Simulation summary

a-In–Ga–Zn–O with cation ratio In:Ga:Zn = 2:1:1, O atom (bonded to 1 In, 1 Ga and 2 Zn; to 1 In, 1 Ga and 1 Zn without the defect; 2.68 Å from the defect) at an O vacancy (charge 0; the missing O was bonded to 1 In and 2 Ga; nearest metals Ga at 1.1 Å, Ga at 1.7 Å, In at 2.6 Å, In at 3.0 Å and Zn at 3.3 Å) / LAK on r2SCAN geometries (remark: such values missed their lab check; a learned potential made the glass) / NQCC C_Q for ¹⁷O 2.83 MHz
gaseous SnCl2(NCMe), name: (acetonitrile)dichlorotin / binary-encounter-Bethe (BEB) theory on G0W0 levels//ωB97X-D3(BJ) (remark: not checked against measurements) / Maxwellian electron-impact ionization rate coefficient at T_e = 2 eV 5.1e-16 m³/s / Maxwellian electron-impact ionization rate coefficient at T_e = 3 eV 4.2e-15 m³/s / Maxwellian electron-impact ionization rate coefficient at T_e = 5 eV 2.7e-14 m³/s / Maxwellian electron-impact ionization rate coefficient at T_e = 10 eV 1.3e-13 m³/s
single W adatom on the Cu(100) surface whose outermost layer is one-quarter Cr / transition-state theory on r2SCAN+rVV10 (remark: not checked against measurements; the adatom is metastable, as it's lower once it enters or rearranges the surface; functionals disagree on its spin; the added element's arrangement is assumed; the prefactor is assumed, and may be tenfold off) / exchange rate per path with a surface atom at 25 °C 2000 s⁻¹ / exchange rate per path with a surface atom at 100 °C 210000 s⁻¹ / exchange rate per path with a surface atom at 250 °C 4.3e+07 s⁻¹ / exchange rate per path with a surface atom at 400 °C 8.8e+08 s⁻¹
SiHCl2/Si-terminated NiSi2(111) with an Cl precoverage of 8.7 nm⁻², 1.15 nm² cell / optB88-vdW//rev-vdW-DF2 (remark: the same calculation in rev-vdW-DF2 missed its lab check on clean surfaces; the surface itself rearranges; an adsorbed state may be short-lived) / E_f [HCl(g)/SiH4(g)/H2(g) reference] -1.00 eV / adsorption energy penalty vs. the clean surface (positive = weaker binding) 1.54 eV
clean GaN(10-10), surface Ga atom (bonded to 3 N, and to O of the adsorbate; level with the adsorbate-free surface's top heavy atom; Ga-N 1.85 to 1.98 Å, Ga-adsorbate O 1.89 Å) beside reacted hexafluoroacetylacetone (enol) (split into C5HF6O2 (on Ga and N) and H (on N)), coverage 1.01 per nm² / r2SCAN ΔSCF on r2SCAN+rVV10 geometries (remark: its lab check passed, but had no case like this; other products may be lower) / binding energy offset of the gallium 2p3/2 photoemission peak from the substrate's own peak 0.03 eV / initial-state contribution to the substrate-referenced gallium 2p3/2 binding-energy shift -0.29 eV / final-state (screening) contribution to the Ga 2p3/2 binding energy shift from the substrate line 0.32 eV
reaction Sc(N(CH3)2)2* + H* → Sc(N(CH3)2)* + HN(CH3)2* on Sc/Si-terminated ScSi(010) (axes c < a < b) / rev-vdW-DF2 (remark: this method puts whole depositions too far uphill) / reaction energy for separately adsorbed reactants and products 1.34 eV
ruthenium aluminide (RuAl) (#221), vanadium diffusion by exchange with a vacancy, on Al's site, paired with a vacancy of Al / RPBE on r2SCAN geometries (remark: not checked against measurements; a lower, disordered structure isn't counted; a lower path may be missing; activation energies built on it missed their lab check) / E_m (3D) 3.28 eV / highest saddle-point energy for solute jumps, relative to the most stable solute–vacancy pair 3.28 eV
quartz (silica) (#154), Cu in an interstitial position paired with a B-on-Si substitution, net spin 0 μB at charge 0 and 1 μB at charge -1 / r2SCAN meta-GGA (remark: one charge is never the lowest (negative U); from an extrapolated curve; such values missed their lab check) / ΔE_rel at q = -1, initial geometry q = 0 2.62 eV / electron–phonon coupling strength (Huang–Rhys factor) in charge state -1, from the geometry of charge state 0 80
a-InZnO (In:Zn = 2:1), O atom (bonded to 4 In; 3.41 Å from the defect) at an O vacancy with one H 4.4 Å away (charge -1; as H on metal; the missing O was bonded to 2 In and 2 Zn; the metals nearest to the vacant site are In at 1.8 Å, In at 2.0 Å, Zn at 2.2 Å, Zn at 3.2 Å and In at 3.5 Å) / HSE06 on r2SCAN geometries (remark: such values missed their lab check; a learned potential made the glass; the structure isn't a minimum in HSE06; it may ionize in a larger cell; metals trap two of the electrons, and in HSE06 such forms are almost never as stable as charge +1; the sign means little, as η is near 1) / NQCC C_Q for ¹⁷O -1.77 MHz
clean c-TaN(100) with a distorted structure, N atom (bonded to 2 C and Ta, and to Ta of the surface; N-C 1.47 Å, N-Ta 2.27 Å, N-surface Ta 2.33 Å) of intact adsorbed Ta(NMe2)5, coverage 0.65 per nm² / PBEsol ΔSCF on r2SCAN+rVV10 geometries (remark: not checked against measurements; the thin slab distorts; the surface is metastable, as it has a lower form; partly dissociated, with a bond stretched by over 18%; the slab is probably too thin, so it may be 0.4 eV off) / core-level N 1s binding-energy shift (relative to N bonded to 2 C and Ta in gaseous Ta(NMe2)5, a mean over 5 such atoms, after adding the adsorbate-free surface's work function) -0.23 eV
a-Al2O3/a-SiO2 stack, O atom (bonded to 3 Al at 1.81 to 1.95 Å; 2.0 Å from the defect's centre; 3.0 Å into the amorphous Al2O3 from the interface) at an O vacancy (charge +2; 3.7 Å into the amorphous Al2O3 from the interface) in a stack / HSE06 ΔSCF (remark: atoms' shifts narrowly missed their lab check; one small model of the interface; includes a wider rearrangement of the stack) / oxygen 1s binding energy minus its average over the interior of the amorphous Al2O3 lacking the defect 0.98 eV
breaking of the Si-C bond in a cluster model of SiC or SiCO, SiF3-CH2CH2SiH3, through acid hydrolysis with H3O⁺ in water, 3 further explicit waters, etchant at 1 mol/L, associative path / ωB97M-V/SMD//B3LYP-D4 (remark: this method missed its lab check; probably too high, as the hydronium must stay beside the bond) / electronic energy of the reactant complex relative to the isolated reactants -19.3 kJ/mol / E_el(TS1, Si-O formation) − E_el(separated reactants) -5.6 kJ/mol / relative electronic energy of the adduct intermediate (separated reactants set to zero) -9.6 kJ/mol / electronic energy of the second transition state relative to the separated reactants (Si-O forms, Si-C breaks and 2 H transfers) 115.6 kJ/mol / ΔE_el(separated reactants → product complex) -93.8 kJ/mol
insertion SiCl(CH3)3(g) + SiF2(g) → CH3SiCl(CH3)SiF2CH3(g) / transition-state theory with Eckart tunneling on PBE0-D3(BJ)//ωB97X-D3(BJ) (remark: the same calculation in ωB97M-V missed its lab check on rates; may be far slower at low pressure) / decadic logarithm of the reaction rate constant in cm³ per molecule per second at 100 °C in the high-pressure limit -32.8 / decadic logarithm of the reaction rate constant in cm³ per molecule per second at 200 °C in the high-pressure limit -29.0 / decadic logarithm of the reaction rate constant in cm³ per molecule per second at 300 °C in the high-pressure limit -26.5 / decadic logarithm of the reaction rate constant in cm³ per molecule per second at 400 °C in the high-pressure limit -24.7
initially bare α-Al2O3(1-102), after replacing 8.2 O per nm² by S, 1.22 nm² cell / rev-vdW-DF2//r2SCAN+rVV10 (remark: a rebuilt layer, which a real surface needn't reach) / vacuum level shift relative to the unmodified surface, referenced to the electrostatic potential deep in the slab 1.99 eV
a-In–Ga–Zn–O with cation ratio In:Ga:Zn = 3:1:2, Ga atom (with a share of the trapped electrons; neighbours O at 1.91, 1.91 and 1.93 Å; nearest metal Zn at 2.42 Å; 1.98 Å from the defect) at an O vacancy holding one H (charge -1; as H on metal; the missing O was bonded to 1 In, 1 Ga and 2 Zn; nearest metals Ga at 2.0 Å, Zn at 2.1 Å, Zn at 2.1 Å, In at 2.5 Å and Ga at 3.3 Å) / LAK on r2SCAN geometries (remark: such values missed their lab check; a learned potential made the glass; it may ionize in a larger cell; metals trap two of the electrons, and in HSE06 such forms are almost never as stable as charge +1; the sign means little, as η is near 1) / ⁷¹Ga quadrupolar coupling constant C_Q -18.1 MHz / quadrupolar asymmetry parameter η_Q 0.85
a-In–Ga–Zn–O with cation ratio In:Ga:Zn = 10:1:1, In atom (bonded to 5 O at 2.03 to 2.30 Å), defect-free, quenched sample 7 / LAK on r2SCAN geometries (remark: such values missed their lab check, which had only other elements; a learned potential made the glass) / ¹¹⁵In C_Q 289 MHz